Calculated properties

## Sb substituting for Si at the coincidence interface of Si-terminated CoSi2(111) with Ti(0001), one solute atom per 0.86 nm², matched at 7:12 surface cells, rotated by 10.9°, Ti strained by -2.2% and -2.2%
RPBE results
remark: the same calculation in r2SCAN missed its lab check; an idealized interface, with no sites tried inside the Ti; the partner has distorted; the fracture surfaces are metastable; the interface was relaxed in a higher electronic state; the conductor would break within itself first
Rice-Wang change in cleavage work per impurity atom (negative when embrittling), impurity left on the CoSi2 side of the cleaved interface: -1.68 eV

## interstitial F at the coincidence interface of B20 CoSi(001) with Ru(0001), one solute atom per 0.96 nm², matched at 5:15 surface cells, rotated by 11.6°, Ru strained by 2.5% and -1.4%
PBEsol results
remark: the same calculation in r2SCAN missed its lab check; an idealized interface, with no sites tried inside the Ru; the interface was relaxed in a higher electronic state; the conductor would break within itself first
free-surface minus interface segregation energy per solute atom (Rice-Wang, negative = embrittling), with the solute on the Ru fracture surface: -3.47 eV

## Al replacing Si at the NiSi2(111)/TiN(111) coincidence interface (Si-terminated NiSi2, Ti-terminated TiN), A = 0.88 nm² per solute, coincidence lattice of 7:12 surface meshes, azimuthal rotation 10.9°, TiN strained by -2.8% and -2.8%
PBEsol results
remark: the same calculation in r2SCAN missed its lab check; an idealized interface, with no sites tried inside the TiN; the conductor would break within itself first
Rice-Wang change in cleavage work per impurity atom (negative when embrittling), impurity left on the NiSi2 side of the cleaved interface: 0.08 eV

## Co substituting for Al at the Σ3 (112)[1-10] symmetric tilt grain boundary in CsCl-type IrAl, one solute atom per 0.88 nm²
r2SCAN results
remark: not checked against measurements
Rice-Wang change in work of separation per solute atom, solute at its most stable site on either fracture surface (negative if embrittling): 0.51 eV
areal change in separation energy caused by the solute, for the most favorable site on either fracture surface: 0.09 J/m2
E_seg^FS (substitutional in bulk IrAl → lowest-energy site on either fracture surface, negative = bound): 0.40 eV

## interstitial O at the coincidence interface of IrAl(110) with O-terminated α-quartz SiO2(0001), A = 1.27 nm² per solute, coincidence lattice of 10:6 surface meshes, azimuthal rotation 0°, SiO2 strained by 1.4% and -0.6%
RPBE results
remark: the same calculation in r2SCAN missed its lab check; an idealized interface, with no sites tried inside the SiO2; the partner has distorted; may depend strongly on the coverage; the conductor would break within itself first; the fracture surfaces are metastable; the bare oxygen-rich face may have a lower form
Rice-Wang change in cleavage work per impurity atom (negative when embrittling), impurity left on the IrAl side of the cleaved interface: -1.95 eV

## W at the coincidence interface of Cu(111) with N-terminated TiN(111), one solute atom per 0.66 nm², matched at 4:3 surface cells, rotated by 30°, TiN strained by -2.4% and -2.4%
PBEsol results
remark: the same calculation in r2SCAN missed its lab check; an idealized interface, with no sites tried inside the TiN; the two sides sheared, so it depends on the coverage
Rice-Wang change in cleavage work per impurity atom (negative when embrittling), impurity left on the TiN side of the cleaved interface: -1.09 eV

## In at the coincidence interface of Mo(110) with Ru(0001), one solute atom per 1.05 nm², matched at 15:16 surface cells, rotated by 24.7°, Ru strained by 3% and 0.9%
PBEsol results
remark: the same calculation in r2SCAN missed its lab check; an idealized interface, with no sites tried inside the Ru
free-surface minus interface segregation energy per solute atom (Rice-Wang, negative = embrittling), with the solute on the Ru fracture surface: -1.36 eV

## B at the Σ5 (210)[001] symmetric tilt grain boundary in fcc Au, one solute atom per 0.76 nm²
PBEsol results
remark: only its sign in r2SCAN was checked against measurements
Rice-Wang change in work of separation per solute atom, solute left in its as-cleaved position (negative if embrittling): 0.29 eV

## sodium impurity at the CSL Σ5 (310)[001] symmetric tilt boundary in fcc copper, one segregated atom for every 0.81 nm² of boundary
RPBE results
remark: only its sign in r2SCAN was checked against measurements
Rice-Wang change in work of separation per solute atom, solute at its most stable site on either fracture surface (negative if embrittling): -1.14 eV

## Mn substituting for Sc at the coincidence interface of Al3Sc(111) with two sheets of graphene, one solute atom per 0.87 nm², matched at 3:16 surface cells, rotated by 30°, graphene strained by 1.8% and 1.8%
rev-vdW-DF2 results
remark: the same calculation in r2SCAN missed its lab check; an idealized interface, with no sites tried inside the graphene
Rice-Wang change in cleavage work per impurity atom (negative when embrittling), impurity left on the Al3Sc side of the cleaved interface: 0.00 eV

## Al-site Ag at the symmetric tilt grain boundary with (112) boundary plane and [1-10] tilt axis in θ-CuAl2, one segregated atom for every 0.83 nm² of boundary
PBEsol results
remark: not checked against measurements; the fracture surfaces are metastable
Rice-Wang change in work of separation per solute atom, solute left in its as-cleaved position (negative if embrittling): 0.25 eV

## Ge in fcc Ir at the Σ = 11 symmetric tilt boundary, GB plane (113), rotation axis [1-10], one segregated atom for every 0.86 nm² of boundary
r2SCAN results
remark: only its sign was checked against measurements
Rice-Wang change in work of separation per solute atom, solute left in its as-cleaved position (negative if embrittling): -1.52 eV
segregation-induced change in ideal work of fracture per unit area, solute staying at its as-cleaved site: -0.28 J/m2

## substitutional As on a Si site at the C54 TiSi2(001)/N-terminated wurtzite AlN(000-1) coincidence interface, a single solute atom per 0.79 nm², 4:9 in-plane cell ratio, misoriented by 0.1°, AlN strained 2.5%/1.9%, shortest axis taken as a and longest as c
PBEsol results
remark: the same calculation in r2SCAN missed its lab check; an idealized interface, with no sites tried inside the AlN; the conductor would break within itself first; the fracture surfaces are metastable
Rice-Wang change in cleavage work per impurity atom (negative when embrittling), impurity left on the TiSi2 side of the cleaved interface: -1.08 eV

## Si at the Mo(110)/TaN(0001) coincidence interface with N-terminated WC-type TaN, A = 1.05 nm² per solute, coincidence lattice of 15:14 surface meshes, azimuthal rotation 0.4°, TaN strained by 1.4% and -0.7%
RPBE results
remark: the same calculation in r2SCAN missed its lab check; an idealized interface, with no sites tried inside the TaN; the fracture surfaces are metastable
Rice-Wang change in cleavage work per impurity atom (negative when embrittling), impurity left on the TaN side of the cleaved interface: -0.70 eV

## Mo substituting for Ti at the coincidence interface of C54 TiSi2(001) with Si-terminated 3C-SiC(111), one solute atom per 0.59 nm², matched at 3:7 surface cells, rotated by 10.7°, SiC strained by 1.6% and 1%, with a the shortest axis and c the longest
r2SCAN results
remark: this method missed its lab check; an idealized interface, with no sites tried inside the SiC
Rice-Wang change in cleavage work per impurity atom (negative when embrittling), impurity left on the TiSi2 side of the cleaved interface: 0.11 eV
ΔW_sep/A, solute on the TiSi2 fracture surface: 0.03 J/m2

## Ru(0001)/double-layer graphene coincidence interface containing Ti, one solute in every 0.82 nm², 13:16 surface cells coincident, 13.9° twist, graphene lattice strained by -1% and -1%
RPBE+D4 results
remark: the same calculation in r2SCAN missed its lab check; an idealized interface, with no sites tried inside the graphene; its dispersion energy is unsure; its electronic state is unsure
free-surface minus interface segregation energy per solute atom (Rice-Wang, negative = embrittling), with the solute on the Ru fracture surface: -0.06 eV

## Si on the Al site at the metastable θ-CuAl2(001) (Al-terminated)‖WC-type TaN(0001) (Ta-terminated) coincidence interface, A = 1.08 nm² per solute, coincidence lattice of 3:15 surface meshes, azimuthal rotation 15°, TaN strained by 0.1% and -3.7%
RPBE results
remark: the same calculation in r2SCAN missed its lab check; an idealized interface, with no sites tried inside the TaN; the clean interface may be only metastable; the fracture surfaces are metastable; the conductor would break within itself first
Rice-Wang change in cleavage work per impurity atom (negative when embrittling), impurity left on the CuAl2 side of the cleaved interface: -0.33 eV

## substitutional Mg on the Rh site at the Σ3 (111)[1-10] symmetric tilt grain boundary of CsCl-type RhAl, one segregated atom for every 0.61 nm² of boundary
r2SCAN results
remark: not checked against measurements; the fracture surfaces are metastable
Rice-Wang change in work of separation per solute atom, solute at its most stable site on either fracture surface (negative if embrittling): -1.58 eV
areal change in separation energy caused by the solute, for the most favorable site on either fracture surface: -0.41 J/m2
E_seg^FS (substitutional in bulk RhAl → lowest-energy site on either fracture surface, negative = bound): -3.02 eV

## Rh(111)/double-layer graphene coincidence interface containing Ni, one solute in every 0.81 nm², 13:16 surface cells coincident, 13.9° twist, graphene lattice strained by -1.6% and -1.6%
r2SCAN+rVV10 results
remark: the same calculation in r2SCAN missed its lab check; an idealized interface, with no sites tried inside the graphene; the host has moments that may be an artifact
W_sep(with solute) − W_sep(clean) per solute atom (Rice-Wang, solute on the graphene fracture surface): 3.77 eV
change in the ideal work of adhesion per unit area, solute on the graphene fracture surface: 0.75 J/m2

## interfacial Zr in the Ir(111)/Ti-TiN(111) coincidence interface (Ti-terminated TiN), A = 1.02 nm² per solute, coincidence lattice of 16:13 surface meshes, azimuthal rotation 13.9°, TiN strained by 0.8% and 0.8%
RPBE results
remark: the same calculation in r2SCAN missed its lab check; an idealized interface, with no sites tried inside the TiN; the conductor would break within itself first
Rice-Wang change in cleavage work per impurity atom (negative when embrittling), impurity left on the TiN side of the cleaved interface: 2.90 eV

## P replacing Ru at the coincidence interface between RuAl(110) and Ti(0001), A = 1.26 nm² per solute, coincidence lattice of 10:18 surface meshes, azimuthal rotation 5.3°, Ti strained by -2.2% and -4.2%
r2SCAN results
remark: this method missed its lab check; an idealized interface, with no sites tried inside the Ti; the conductor would break within itself first
free-surface minus interface segregation energy per solute atom (Rice-Wang, negative = embrittling), with the solute on the Ti fracture surface: -2.18 eV
change in ideal work of separation per area, solute remaining on the Ti surface: -0.28 J/m2

## W_Ni substitutional defect at the Σ5 (310)[001] symmetric tilt GB in NiSi2 (fluorite), one segregated atom for every 0.92 nm² of boundary
r2SCAN results
remark: not checked against measurements; may depend strongly on the coverage; the fracture surfaces are metastable; the cut leaves faces that lie above the crystal's plain ones
Rice-Wang change in work of separation per solute atom, solute at its most stable site on either fracture surface (negative if embrittling): -0.04 eV
areal change in separation energy caused by the solute, for the most favorable site on either fracture surface: -0.01 J/m2
E_seg^FS (substitutional in bulk NiSi2 → lowest-energy site on either fracture surface, negative = bound): -0.86 eV

## Mn substituting for Cu at the coincidence interface of Al-terminated θ-CuAl2(001) with TiN(001), one solute atom per 0.72 nm², matched at 1:4 surface cells, rotated by 0°, TiN strained by 0.3% and 0.3%
PBEsol results
remark: the same calculation in r2SCAN missed its lab check; an idealized interface, with no sites tried inside the TiN
Rice-Wang change in cleavage work per impurity atom (negative when embrittling), impurity left on the CuAl2 side of the cleaved interface: 0.73 eV

## Cu at the coincidence boundary between Mo (110) and Ti (0001), A = 1.05 nm² per solute, coincidence lattice of 15:14 surface meshes, azimuthal rotation 0.4°, Ti strained by 1.4% and -0.6%
r2SCAN results
remark: this method missed its lab check; an idealized interface, with no sites tried inside the Ti; the partner has distorted; may depend strongly on the coverage; the host has moments that may be an artifact
free-surface minus interface segregation energy per solute atom (Rice-Wang, negative = embrittling), with the solute on the Mo fracture surface: 0.61 eV
change in ideal work of separation per area, solute remaining on the Mo surface: 0.09 J/m2

## Al at the Ru(0001)/TiN(001) coincidence interface, A = 1.01 nm² per solute, coincidence lattice of 16:11 surface meshes, azimuthal rotation 4.3°, TiN strained by 3.1% and -0.2%
PBEsol results
remark: the same calculation in r2SCAN missed its lab check; an idealized interface, with no sites tried inside the TiN
Rice-Wang change in cleavage work per impurity atom (negative when embrittling), impurity left on the TiN side of the cleaved interface: 2.24 eV

## zinc segregated at the Ru(0001)∥N-terminated wz-AlN(000-1) coincidence interface, A = 0.76 nm² per solute, coincidence lattice of 4:3 surface meshes, azimuthal rotation 30°, AlN strained by 0.5% and 0.5%
PBEsol results
remark: the same calculation in r2SCAN missed its lab check; an idealized interface, with no sites tried inside the AlN
free-surface minus interface segregation energy per solute atom (Rice-Wang, negative = embrittling), with the solute on the Ru fracture surface: -0.57 eV

## Zn segregated to the coincidence interface between Ru(0001) and O-terminated alpha-quartz SiO2(0001), A = 0.82 nm² per solute, coincidence lattice of 13:4 surface meshes, azimuthal rotation 13.9°, SiO2 strained by -0.9% and -0.9%
PBEsol results
remark: the same calculation in r2SCAN missed its lab check; an idealized interface, with no sites tried inside the SiO2; may depend strongly on the coverage; the fracture surfaces are metastable; the bare oxygen-rich face may have a lower form
free-surface minus interface segregation energy per solute atom (Rice-Wang, negative = embrittling), with the solute on the Ru fracture surface: -0.57 eV

## Ru at the coincidence boundary between W (001) and TiN (001), A = 0.80 nm² per solute, coincidence lattice of 8:9 surface meshes, azimuthal rotation 45°, TiN strained by -0.2% and -0.2%
RPBE results
remark: the same calculation in r2SCAN missed its lab check; an idealized interface, with no sites tried inside the TiN
free-surface minus interface segregation energy per solute atom (Rice-Wang, negative = embrittling), with the solute on the W fracture surface: -0.15 eV

## O dopant in an interstitial position at the Σ5 [001](310) symmetric tilt grain boundary in NiAl of CsCl type, one segregated atom for every 0.78 nm² of boundary
r2SCAN results
remark: not checked against measurements; the host has moments that may be an artifact
Rice-Wang change in work of separation per solute atom, solute at its most stable site on either fracture surface (negative if embrittling): -1.51 eV
areal change in separation energy caused by the solute, for the most favorable site on either fracture surface: -0.31 J/m2

## Ti substituting for Sc at the coincidence interface of Al3Sc(111) with Ti(0001), A = 0.87 nm² per solute, coincidence lattice of 1:4 surface meshes, azimuthal rotation 0°, Ti strained by -1.6% and -1.6%
PBEsol results
remark: the same calculation in r2SCAN missed its lab check; an idealized interface, with no sites tried inside the Ti; the conductor would break within itself first
Rice-Wang change in cleavage work per impurity atom (negative when embrittling), impurity left on the Al3Sc side of the cleaved interface: 0.09 eV

## Cl substituting for Co at the coincidence interface of B20 CoSi(001) with TiN(001), A = 0.77 nm² per solute, coincidence lattice of 4:9 surface meshes, azimuthal rotation 0°, TiN strained by -2.4% and -2.4%
RPBE results
remark: the same calculation in r2SCAN missed its lab check; an idealized interface, with no sites tried inside the TiN; the interface was relaxed in a higher electronic state; the host has moments that may be an artifact
Rice-Wang change in cleavage work per impurity atom (negative when embrittling), impurity left on the TiN side of the cleaved interface: -3.63 eV

## Pt at the Σ19 (116)[1-10] STGB in bcc Mo, one segregated atom for every 0.61 nm² of boundary
RPBE results
remark: only its sign in r2SCAN was checked against measurements
Rice-Wang change in work of separation per solute atom, solute at its most stable site on either fracture surface (negative if embrittling): -0.43 eV